DFT results

At the ωB97M-V//r2SCAN+rVV10 level, 3-hexyne adsorbed on amorphous SiO2 with 4.1 OH per nm² (molecularly adsorbed at 0.69 per nm²) (remark: the same calculation in r2SCAN+rVV10 missed its lab check; one small patch, and a learned potential made the glass; the surface is metastable, as it has a lower form) shows an adsorption energy E_ads (negative = exothermic) of -0.86 eV.
According to RPBE//rev-vdW-DF2, CH3CHNCH3(ads) on IrAl(110) with Al/Ir termination (remark: the same calculation in rev-vdW-DF2 missed its lab check) has an E_ads (negative if bound) of -0.25 eV and an E_f [CH4(g)/NH3(g)/H2(g) reference] of 3.55 eV.
At the vdW-DF2 level, CH3 adsorbed on Ru(0001) precovered with 1 ML H in fcc hollows (molecularly adsorbed at 0.99 per nm²) (remark: not checked against measurements; at best metastable, as a reacted form is lower in r2SCAN+rVV10) shows an adsorption energy E_ads (negative = exothermic) of -0.90 eV.
At the rev-vdW-DF2//r2SCAN+rVV10 level, HF-adsorbed hydroxylated m-HfO2 (-111) surface, 2.3 bridging and 2.3 terminal OH groups/nm² (molecularly adsorbed at 0.76 per nm²) (remark: not checked against measurements; at best metastable, as a reacted form is lower in r2SCAN+rVV10) shows an adsorption energy E_ads (negative = exothermic) of -0.61 eV.
According to r2SCAN+rVV10//rev-vdW-DF2, SiCl3OC(CH3)(CHC(CH3)(O)) on the Co/Si termination of CoSi2(110) (remark: the same calculation in rev-vdW-DF2 missed its lab check; a lower, chelated state may have been missed) has an E_ads (negative if bound) of -2.21 eV and a formation energy referenced to gas-phase CH4, H2O, SiH4, HCl and H2 of 0.82 eV.
At the optB88-vdW//rev-vdW-DF2 level, AlHCl2 surface species on an Al3Ta(110) slab with aluminum termination (remark: the same calculation in rev-vdW-DF2 missed its lab check) shows an E_ads (negative if bound) of -2.14 eV and a reaction energy of formation from solid aluminum, gaseous HCl and gaseous H2 of -4.05 eV.
At the optB88-vdW//rev-vdW-DF2 level, Al(CH3)ClI adsorbed on Al-terminated θ-CuAl2(001) (remark: the same calculation in rev-vdW-DF2 missed its lab check) shows an E_ads (negative if bound) of -1.91 eV and a ΔEf (vs. Al(s), CH4(g), HCl(g), HI(g), H2(g)) of -3.55 eV.
At the RPBE-D3//r2SCAN+rVV10 level, Ti(NMe2)4 adsorbed on Si(100)-(2×1), with one H on each dimer atom (molecularly adsorbed at 0.85 per nm²) (remark: not checked against measurements) shows an adsorption energy E_ads (negative = exothermic) of -0.61 eV.
At the HSE06-D3//r2SCAN+rVV10 level, adsorption system of Co(CO)3(NO) on hydroxylated ZrO2(-111) (monoclinic phase), 4.5 bridging OH nm^-2 (molecularly adsorbed at 0.75 per nm²) (remark: not checked against measurements) shows an adsorption energy E_ads (negative = exothermic) of -0.68 eV.
According to rev-vdW-DF2, H2O adsorbed on TiN(111), with a full layer of NH in the places of the next N (coverage 1.08 per nm², intact) (remark: not checked against measurements; an idealized termination) has an adsorption energy E_ads (negative = exothermic) of -0.26 eV.
According to HSE06-D3//r2SCAN+rVV10, Cl2 adsorbed at the bare (110) facet of InP (molecularly adsorbed at 0.68 per nm²) (remark: the same calculation in r2SCAN+rVV10 missed its lab check; at best metastable, as a reacted form is lower in r2SCAN+rVV10) has an adsorption energy E_ads (negative = exothermic) of -0.45 eV.
According to rev-vdW-DF2//r2SCAN+rVV10, the HCHO adsorption complex on Si0.5Ge0.5(100)-(2x1) at an hydrogen coverage of one atom per dimer atom (molecularly adsorbed at 0.82 per nm²) (remark: not checked against measurements; one random arrangement of the alloy; at best metastable, as a reacted form is lower in r2SCAN+rVV10) has an adsorption energy E_ads (negative = exothermic) of -0.23 eV.
At the r2SCAN+rVV10//rev-vdW-DF2 level, CH3CHCH2 surface species on a TaSi2(10-12) slab with silicon termination (remark: the same calculation in rev-vdW-DF2 missed its lab check) shows an E_ads (negative if bound) of -1.23 eV and a formation energy (reference species: CH4(g), H2(g)) of 1.94 eV.
According to optB88-vdW//rev-vdW-DF2, CH2NH* on Mo(321) (remark: the same calculation in rev-vdW-DF2 missed its lab check) has an E_ads (negative if bound) of -2.58 eV and an E_f [CH4(g)/NH3(g)/H2(g) reference] of -0.23 eV.
At the vdW-DF2 level, hexafluorobutadiene adsorbed on bare Cu(111) (molecularly adsorbed at 1.14 per nm²) (remark: the same calculation in r2SCAN+rVV10 missed its lab check) shows an adsorption energy E_ads (negative = exothermic) of 0.15 eV.
At the r2SCAN+rVV10//rev-vdW-DF2 level, CO surface species on a Mo5Si3(110) slab with silicon termination (remark: the same calculation in rev-vdW-DF2 missed its lab check) shows an E_ads (negative if bound) of -1.72 eV and an E_f [CH4(g)/H2O(g)/H2(g) reference] of 1.36 eV.
At the rev-vdW-DF2 level, CH3C(CH2)OH on CsCl-structured RuSi(110), mixed Ru/Si termination (remark: this method missed its lab check) shows an E_ads (negative if bound) of -0.92 eV and an E_f [CH4(g)/H2O(g)/H2(g) reference] of 2.42 eV.
At the ωB97M-V//r2SCAN+rVV10 level, WF6 adsorbed on fluorinated β-Ga2O3(010), with 2.9 terminal F and 8.7 bridging F per nm² (coverage 0.73 per nm², intact) (remark: not checked against measurements; the surface is metastable, as it has a lower form) shows an adsorption energy E_ads (negative = exothermic) of -1.02 eV.
At the RPBE//rev-vdW-DF2 level, CH3* on Rh(211) (remark: the same calculation in rev-vdW-DF2 missed its lab check) shows an E_ads (negative if bound) of -1.88 eV and a formation energy (reference species: CH4(g), H2(g)) of 0.49 eV.
At the r2SCAN+rVV10//rev-vdW-DF2 level, AlF3(ads) on RhAl(110) with Al/Rh termination (remark: the same calculation in rev-vdW-DF2 missed its lab check) shows an E_ads (negative if bound) of -2.29 eV and a reaction energy of formation from solid aluminum, gaseous HF and gaseous H2 of -6.08 eV.
According to vdW-DF2, SiMe3Cl adsorbed on bare θ-TaN(0001), ending in Ta (molecularly adsorbed at 1.12 per nm²) (remark: the same calculation in r2SCAN+rVV10 missed its lab check; the surface is metastable, as it has a lower form; at best metastable, as a reacted form is lower in r2SCAN+rVV10) has an adsorption energy E_ads (negative = exothermic) of -0.42 eV.
According to r2SCAN+rVV10//rev-vdW-DF2, Mo(N(CH3)2)4 adsorbed on Si-terminated tetragonal MoSi2(112) precovered with 6.1 Cl per nm² (periodic surface cell of 1.65 square nanometres) (remark: the same calculation in rev-vdW-DF2 missed its lab check on clean surfaces; the surface itself rearranges; includes a transfer of charge that depends on the cell, and is probably overstated; the search may have missed a lower arrangement of the layer; may include a further rebuilding of the surface) has an E_ads (negative if bound) of -2.10 eV.
According to r2SCAN+rVV10//rev-vdW-DF2, CH3CH2CH3(ads) on CoAl(110) with Al/Co termination (remark: the same calculation in rev-vdW-DF2 missed its lab check; the slab's lower magnetic state isn't used) has an E_ads (negative if bound) of -0.43 eV and a formation energy (reference species: CH4(g), H2(g)) of 1.08 eV.
According to rev-vdW-DF2//r2SCAN+rVV10, bis(N,N'-diisopropylacetamidinato)nickel adsorbed on hydroxylated α-Al2O3(0001), with 15.3 bridging OH per nm² (coverage 0.73 per nm², intact) (remark: not checked against measurements) has an adsorption energy E_ads (negative = exothermic) of -1.14 eV.